Simulation summary

| compound | system | functional | remark | ZPE(adsorbed state before reaction) − ZPE(separated reactants) [eV] |
|---|---|---|---|---|
| otherwise H-terminated Si(110) | reaction C2H4(g) → C2H4* (addition to dangling bonds; one C atom bonds to each site) at two top atoms that face each other across a trough (bare Si and bare Si), slab model with a 1.25 nm² lateral cell | r2SCAN+rVV10 | one of the step's bonds has already formed | 0.00 |